First-principles data

molybdenum(IV) oxide (space group Fm-3m, #225), (111) surface, 8.5 Å film by HSE -> electron affinity (EA) 3.75 eV
ordered In0.5Ga0.5BAs2 (space group P1, #1), (010) surface, 9.2 Å film by GGA-PBEsol -> electron affinity (EA) 4.54 eV
ordered In0.5Ga1.5NAs (space group P3m1, #156), (11-20) surface, 5.4 Å film by HSE -> electron affinity (EA) 4.18 eV
SnRhTe (space group P2_1/c, #14), (100) surface, 11.8 Å film by HISS+SOC -> electron affinity (EA) 4.82 eV